Calculations on cleavage along a (0001) plane doped with Pt at Co sites in Co (P6$_{3}$/mmc) (4.78 Pt per nm² or 1 per 4 primitive cells of the plane, neutral cell, cut between atomic planes 1.98 Å apart) with DFT (PBEsol) yield an unrelaxed separation energy at an opening displacement of 2.2 Å of 4.433 J/m2 and an energy per unit area to pull the two halves far apart without relaxation of 4.730 J/m2.
With HISS, we obtain for the Mg$_{\mathrm{In}}$-V$_{\mathrm{In}}$ associate in cubic In$_{2}$O$_{3}$ (on the In site with 6 O neighbours at a mean 2.18 Å and the In site with 6 O neighbours at a mean 2.19 Å, net spin 3 μB at charge +1 and 2 μB at charge 0) (remark: the same atoms are lower as another defect; the host also self-traps holes; such barriers missed their lab check, and real ones can be far lower) an E$_{b}$ (Marcus), hole capture, q = 0 of 0.00 eV.
With TASK, we obtain for O-vacancy defect near the interface between HfSiO$_{4}$ and Si(001) (7.4 Å into the amorphous HfSiO4 from interface 2, the lower (001) face of Si against HfSiO4, at a site bonded to 1 Hf + 1 Si) (remark: one site in one model; a metastable level in HSE06; not converged with the cell's size; a lower structure may be missing; the same calculation in HSE06 missed its lab check) a defect level (+2/+1) above E$_{V}$ of silicon of 0.30 eV.
Calculations on a single Co adatom on Cu(110) under 1.5% of biaxial compression with transition-state theory on r²SCAN+rVV10 (remark: not checked against measurements) yield a hopping rate per path in the easiest direction at 25 °C of 2e+07 s⁻¹, a hopping rate per path in the easiest direction at 100 °C of 2.2e+08 s⁻¹, a hopping rate per path in the easiest direction at 250 °C of 3.4e+09 s⁻¹ and a hopping rate per path in the easiest direction at 400 °C of 1.5e+10 s⁻¹.
Calculations on the reaction Si2Cl6 → SiCl3* + SiCl3* (dissociative adsorption; SiCl3 = trichlorosilyl) on uncovered MgO(100) surface (1.41 nm² cell) with transition-state theory on RPBE//r²SCAN+rVV10 (remark: r2SCAN+rVV10 missed its lab check on barriers) yield a log10 of the number of barrier crossings per second per free site from the gas at 1 Torr, 300 °C of -14.4 and a log10 of the number of barrier crossings per second per free site from the gas at 1 Torr, 400 °C of -12.2.
Calculations on an unsupported slab model of β-Ga$_{2}$O$_{3}$(100) built from 6 cation layers of the C2/m crystal (indexed on a 12.2 × 3.0 × 5.8 Å cell, 2×1 cell, bare, doped with 1 Si for Ga and 1 N for O per 35 Å² cell, dopants in the second cation layer) with r²SCAN+rVV10 (remark: not checked against measurements) yield a nearest Si–N separation of 1.72 Å and a mean Δ(bond vector) far from dopants of 0.01 Å.
Calculations on diffusion of the pair of substitutional P and a vacancy on Si sites along the Σ11 (113)[1-10] symmetric tilt grain boundary in fluorite CoSi2 with RPBE (remark: not checked against measurements; a lower path may exist) yield a migration energy along [1$\bar{1}$0] of 1.64 eV, a migration energy along [33$\bar{2}$] of 2.38 eV, a migration barrier along the easiest direction, referenced to bulk of -0.13 eV and a migration barrier in the easiest direction minus the bulk's, plus the segregation energy of -1.44 eV.
Calculations on the reaction Al(OiPr)3* → Al vacancy + Al(OiPr)3(g) at a top Al atom (originally bonded to 3 F and 3 O) on fluorinated α-Al2O3(0001), with 10.2 F per nm² (in a rebuilt form of the surface, 1.37 nm² cell) with rev-vdW-DF2//r²SCAN+rVV10 (remark: not checked against measurements; the surface has many rebuilt forms, and lower ones may exist) yield an etch product desorption energy of 6.48 eV.